At the HSE06 level, CsBiF6 [R-3] shows a calculated E$_g$ (direct) of 5.56 eV. At the r2SCAN level, LiSrGaAs$_2$ [P2/m] shows a calculated E$_g$ (direct) of 0.30 eV.